Calculated properties

At the r2SCAN meta-GGA level, monoclinic In4AgCu3Te8 (No. 8) shows a density of states within about 0.4 eV of the Fermi level of 0.081 states/eV per atom and an energy of mixing from AgInTe2 and CuInTe2 in the Pmn21 structure of 2.265 meV/atom.
According to MACE-MPA-0+D3(BJ) (machine-learned potential), monoclinic Ti2ZrHfS8 (No. 12) has a shear modulus (Hill average) of 25.77 GPa, a Young's modulus (Hill average) of 64.66 GPa and a Poisson's ratio (Hill average) of 0.255.
At the DFT (PBEsol) level, a (100) slab of orthorhombic Cr5V (No. 65) (12.0-Å-thick slab) shows a density of states within about 0.2 eV of the Fermi level of 0.786 states/eV per atom.
At the HSE06 hybrid DFT level, K-site Na in rhombohedral potassium hydrosulfide (No. 160) (1/12 substitution) shows a theoretical widest gap near the Fermi level of 4.459 eV and a theoretical gap between filled and empty levels of 4.459 eV.
According to HSE06 hybrid DFT, Se-site P in tetragonal Ba4SbSe2Br (No. 139) (1/8 substitution) has a theoretical widest gap near the Fermi level of 1.230 eV and a theoretical gap between filled and empty levels of 0.000 eV.
According to optB88-vdW, a (100) slab of orthorhombic SnPtSe (No. 29) (9.4-Å-thick slab) (remark: doubtful: it includes the strain energy of another functional's geometry) has a surface energy of 1.11 J/m2.
According to DFT (PBEsol), the (100) surface of Ba2CuO3 (Immm) (7.5 Å film) has a density of states within about 0.2 eV of the Fermi level of 0.216 states/eV per atom.
According to r2SCAN+rVV10, neutral C in an interstitial position in triclinic Zn11NiHf (No. 2) (pure-element reservoirs, 26-atom supercell) has a formation energy of 1.68 eV.
At the DFT-LDA level, a (100) slab of tetragonal PtK2H4 (No. 136) (13.9-Å-thick slab) shows an ionization energy of 5.01 eV.
According to HSEsol, a film, in (110) orientation, of PdBaS2 (thickness ≈ 11 Å, Pb substituted for the outermost Ba) has a theoretical band gap of 1.54 eV.
At the optB86b-vdW level, a 2D sheet of orthorhombic In2SeS (No. 44) (number of layers: 2) shows an electron affinity of 4.78 eV.
At the HSE06 hybrid DFT level, Li substituting for Cu (site 1 of 2) in Ba2YCu4O8 (Cmmm) (12.5% Li) shows a density of states within about 0.4 eV of the Fermi level of 0.138 states/eV per atom.
According to DFT (PBEsol), trigonal CuNi3Co2 (No. 164) has a formation energy of 0.05 eV/atom.
At the HSE06 hybrid DFT level, a (110) slab of cubic AlPtFeHf (No. 216) (10.9-Å-thick slab) shows a net magnetic moment of 0.56 μB/atom.
According to MACE-MPA-0+D3(BJ) (machine-learned potential), the (010) surface of Zn2SeTe (Cm) (4.1 Å film) has a surface energy of 0.40 J/m2.
According to HSE06 hybrid DFT, hexagonal NaRb2P (No. 194) (remark: doubtful: it includes the strain energy of another functional's geometry) has a formation energy of -0.24 eV/atom.